Computed values

ZrO$_{2}$ with the monoclinic P21/c structure and dual cation substitution by Sc (6.25%) and V (6.25%), zero stress, one Zr$_{28}$Sc$_{2}$V$_{2}$O$_{64}$ special quasirandom structure (SQS) by PBEsol (remark: not checked against measurements) → energy relative to the polar Pca21 phase -45.9 meV per formula unit
ordered In$_{0.25}$Al$_{0.75}$P (P-43m, no. 215), potassium interstitial defect, alloy with an ordered atomic arrangement by r²SCAN with HSE06 band edges (remark: the carriers may be the host's own; a lower state may be missing; a further charge may be stable) → only stable charge 1 e
SiO2 on Si0.75Ge0.25(110) strained to Si, added N atom (bonded to 3 Si at 1.81 to 1.82 Å; 1.2 Å into the Si0.75Ge0.25 from the interface) at a Si dangling bond (backed by three Si, a centre of the Pb family) with N in place of the Si (charge 0; 1.2 Å into the Si0.75Ge0.25 from the interface) in a stack by HSE06 (remark: one small model of the interface) → intrinsic-atomic-orbital (IAO) charge of N (ground state) -1.01 e
In-Ga-O in the amorphous phase (In:Ga at. ratio 1:5), H on metal at an O vacancy holding one H (charge +1) by HSE06 on r²SCAN geometries (remark: such values missed their lab check, which had only other elements; a learned potential made the glass; some sites aren't minima in HSE06; some sites include a lasting rearrangement of the glass) → size of the quadrupole coupling C_Q of ²H (mean over 24 sites) 0.076 MHz, size of the quadrupole coupling C_Q of ²H (lowest of 24 sites) 0.042 MHz, size of the quadrupole coupling C_Q of ²H (highest of 24 sites) 0.104 MHz, scatter (1σ) of the size of the quadrupole coupling C_Q of ²H (over 24 sites) 0.013 MHz, size of the quadrupole coupling C_Q of ²H (mean over the 5 sites where it's bonded to 1 Ga) 0.075 MHz, size of the quadrupole coupling C_Q of ²H (mean over the 13 sites where it's bonded to 2 Ga) 0.079 MHz
β-Si$_{3}$N$_{4}$(0001) surface with 6.0 NH$_{2}$ and 6.0 NH groups per nm², N atom (in a molecule with no bond to the surface; bonded to 2 C and Zr; accepting an H bond from N; one of 4 alike) of intact adsorbed Zr(NEtMe)4, θ = 0.67 nm⁻² by r²SCAN ΔSCF on r²SCAN+rVV10 geometries (remark: not checked against measurements) → core-level N 1s binding-energy shift (relative to N bonded to 2 C and Zr in gaseous Zr(NEtMe)4) -0.65 eV, initial-state part of the N 1s shift (relative to N bonded to 2 C and Zr in gaseous Zr(NEtMe)4) 0.15 eV, final-state (screening) part of the N 1s shift (relative to N bonded to 2 C and Zr in gaseous Zr(NEtMe)4) -0.80 eV
fluorinated wurtzite ZnO (10-10) surface with an F coverage of 11.9 nm⁻², ligand transfer F* + Sn(CH3)4 → CH3* + SnF(CH3)3, which hands CH3 to a top Zn atom (originally bonded to 4 F and 1 O), in-plane supercell area: 1.34 nm2 by HSE06-D3(BJ)//r²SCAN+rVV10 (remark: not checked against measurements; the surface is metastable, as it has a lower form) → energy of the most strongly bound state found (relative to the separated reactants) -0.73 eV, reaction energy (from the most strongly bound state found to the separated products) 1.24 eV
α-Ti (P6$_{3}$/mmc, no. 194), niobium–vacancy pair, at the energy minimum of the migration path by RPBE (remark: a rival form or path lies close; the same calculation in PBEsol missed its lab check) → relaxation volume -5.8 Å³
diamond (C), substitutional boron next to the carbon self-interstitial, lowest formation energy configuration for each q by HSE06 → relaxation volume (charge +1, Fermi level at the valence band top) 10.8 Å³, relaxation volume (charge +1, Fermi level at the conduction band bottom) 11.7 Å³, slope of the formation energy with tensile biaxial strain in the (001) plane (charge +1, Fermi level at the valence band top, minimum over orientations) -676 meV/%, slope of the formation energy with tensile biaxial strain in the (001) plane (charge +1, Fermi level at the valence band top, maximum over orientations) -326 meV/%, slope of the formation energy with tensile strain under uniaxial stress along [110] (charge +1, Fermi level at the valence band top, minimum over orientations) -334 meV/%, slope of the formation energy with tensile strain under uniaxial stress along [110] (charge +1, Fermi level at the valence band top, maximum over orientations) -109 meV/%
ZrB2 (P6/mmm), O trapped at a vacancy of Zr by PBEsol on rescaled r²SCAN geometries (remark: not checked against measurements) → log10 of the vacancies per host atom needed to trap half of the O (100 °C) -27.1, log10 of the vacancies per host atom needed to trap half of the O (400 °C) -15.4, log10 of the vacancies per host atom needed to trap half of the O (800 °C) -10.0
the gas-phase dissociation SeMe(OtBu) → SeMe + OtBu by B2GP-PLYP-D3(BJ)//ωB97X-D3(BJ) (remark: not checked against measurements) → bond dissociation energy at 0 K 2.32 eV
In-Ga-Zn oxide (amorphous, 2:2:1 metal atomic ratio), O atom (neighbours Zn at 1.90 Å (which has 3 O), In at 2.05 Å (5 O), Zn at 2.09 Å (4 O)), quenched structure 7, no defects, broadening of 1 eV, energy axis shifted so the ZnO peak matches experiment by r²SCAN with a full core hole (remark: not checked against measurements; a learned potential made the glass) → peak cross-section of the O K-edge absorption (1st of 4 peaks) 0.92 Mb, peak cross-section of the O K-edge absorption (2nd of 4 peaks) 0.66 Mb, peak cross-section of the O K-edge absorption (3rd of 4 peaks) 0.65 Mb, peak cross-section of the O K-edge absorption (4th of 4 peaks) 0.44 Mb
a-InGaZnO$_{4}$ surface at a coverage of 6.9 OH/nm², band of the W-O stretch of OH bonded to Ga and W (one mode per cell) at the reacting site after the step O-WF5* + H2O → O-WF4(OH)* + HF (earlier: WF6 binds at O-H and loses F as HF), slab model with a cell area of 1.2 nm² by r²SCAN+rVV10 (remark: not checked against measurements; one small patch, and a learned potential made the glass; the product may have lower forms) → infrared intensity (per cell, field normal to the surface) 9.5 km/mol
near-interfacial O vacancy in the HfO$_{2}$/GaAs(001) heterostructure (Ga-terminated substrate), 2.3 Å into the amorphous HfO2 from interface 2, the lower cation-terminated (001) face of GaAs against HfO2, at a site bonded to 3 Hf by TASK (remark: one site in one model; shallow levels aren't counted; the defect moves or rebonds away from this site; a lower structure may be missing) → stable charge across the gap of GaAs 2 e
gaseous CoHCl2I by r²SCAN-D4//ωB97X-D3(BJ) (remark: spin-contaminated; a species has a lower, rearranged form) → energy of the quartet relative to the doublet 8.6 kJ/mol
ligand swap between SiH[N(CH3)2]3 and AlCl3 in the gas phase, forming SiCl[N(CH3)2]3 + AlHCl2 by transition-state theory with Eckart tunneling on ωB97M-V//ωB97X-D3(BJ) (remark: not checked against measurements; the pair may be trapped as a complex) → log10 of the rate constant in cm³ molecule⁻¹ s⁻¹ (100 °C, high-pressure limit) -18.9, log10 of the rate constant in cm³ molecule⁻¹ s⁻¹ (200 °C, high-pressure limit) -18.2, log10 of the rate constant in cm³ molecule⁻¹ s⁻¹ (300 °C, high-pressure limit) -17.8, log10 of the rate constant in cm³ molecule⁻¹ s⁻¹ (400 °C, high-pressure limit) -17.4
tetragonal GeO$_{2}$, mercury substituting for germanium, total magnetic moment 1 μB for q = +1 and 2 μB for q = 0 by HISS (remark: such values missed their lab check) → vertical emission energy if radiative (electron capture at charge +1) 3.01 eV, vertical photoionization energy (hole release from charge +1) 2.03 eV
aqueous reaction of water with the SiGe model cluster Ge(OH)F$_{2}$-SiH$_{3}$ that breaks the Ge–Si bond, associative route in pure H₂O, 3 explicit waters in addition to the reactants by PBE0-D3(BJ)/SMD//B3LYP-D4 (remark: this method missed its lab check; ωB97M-V's barriers for Ge and SiGe are far above those from measured etch rates) → Gibbs energy barrier at 25 °C (largest rise from the reactants or any minimum reached first) 185.8 kJ/mol, log10 of the Eyring rate per bond in s⁻¹ (25 °C, in pure water) -19.8
V_O with NH added, near the amorphous SiO$_{2}$/amorphous InGaZnO$_{4}$ interface, a-InGaZnO$_{4}$ side of interface 1, d = 3.3 Å by TASK (remark: one site in one model; the glass itself may hold the carrier; the passivant doesn't stay bonded at the defect; includes a wider rearrangement of the stack; an unsure charge correction; its depth differs with its charge; the same calculation in HSE06 missed its lab check) → transition level above valence band of amorphous InGaZnO4 (+6/+4) 0.09 eV, transition level above valence band of amorphous InGaZnO4 (+4/+2) 0.80 eV
perovskite SrTiO3 with 1 Bi for Sr and 1 Na for Sr in 8 formula units, lowest arrangement found, stress-free, space group P1, pseudocubic axes a ≤ b ≤ c by r²SCAN+rVV10 (remark: not checked against measurements; functionals give different space groups; the cell is polar, so this may be a frozen ferroelectric's response; omits the quantum motion that keeps real SrTiO3 non-polar; includes local shifts around the defects) → ionic polarization from formal charges 23.1 μC/cm²
ordered Hf$_{0.5}$Zr$_{0.5}$O$_{2}$ (Pc, no. 7), gallium substituting for hafnium next to nitrogen substituting for oxygen, polar orthorhombic phase, Hf and Zr in alternate (001) planes, charge +1, spin 1/2, on the O site with 2 Hf and 1 Zr at a mean 2.11 Å, about C1 symmetry, nucleus: Zr with 7 O at 2.04 to 2.31 Å, 3.08 Å from the atom with the most spin by DD-PBE0 on HSE06 geometries (remark: the isotropic part is numerically unsure by about 3 MHz; the isotropic part lacks core polarization) → isotropic ⁹¹Zr hyperfine coupling a -19.6 MHz
In-Ga-Zn oxide (amorphous, 10:1:1 metal atomic ratio), 60 In atoms, sample 6, generated by quenching, no defect introduced by LAK on r²SCAN geometries (remark: such values missed their lab check, which had only other elements; a learned potential made the glass) → mean size of the quadrupole coupling C_Q of ¹¹⁵In (over all) 209 MHz, mean size of the quadrupole coupling C_Q of ¹¹⁵In (over the 25 bonded to 5 O) 211 MHz, mean size of the quadrupole coupling C_Q of ¹¹⁵In (over the 32 bonded to 6 O) 204 MHz
monoclinic ZrO$_{2}$, carbon substituting for oxygen next to silicon substituting for zirconium, charge +1, spin 1/2, on the O site with 4 Zr at a mean 2.21 Å, about C1 symmetry, nucleus: Si with 3 O at 1.64 to 1.67 Å and 1 C at 1.86 Å, part of the defect, 1.86 Å from the atom with the most spin by HSE06 (remark: this charge is never the stable one; the isotropic part lacks core polarization) → isotropic ²⁹Si hyperfine coupling a 39.4 MHz, axial ²⁹Si hyperfine coupling b (A∥ = a + 2b) -3.39 MHz
4H-SiC (P6$_{3}$mc, no. 186), sulfur substituting for carbon next to a vacancy on the silicon sublattice, 4H polytype, charge -1, spin 1/2, on the hexagonal site of C and the quasi-cubic site of Si, about C1 symmetry, nucleus: Si with 4 C at 1.85 to 1.89 Å, 1.85 Å from the atom with the most spin by DD-PBE0 on HSE06 geometries (remark: the isotropic part lacks core polarization) → isotropic ²⁹Si hyperfine coupling a 28.9 MHz, axial ²⁹Si hyperfine coupling b (A∥ = a + 2b) 1.24 MHz
Rh(CH$_{2}$CHCH$_{2}$)* + O* → Rh(CH$_{2}$CHCH)* + OH* step on the (100) surface of Rh by rev-vdW-DF2 → C-H distance in the transition state (breaking bond) 1.40 Å, H-O distance in the transition state (forming bond) 1.20 Å, magnitude of the transition state's imaginary frequency (rigid slab) 1350 cm-1, net Bader charge on the adsorbate in the transition state -0.66 e, zero-point correction to the forward barrier -0.14 eV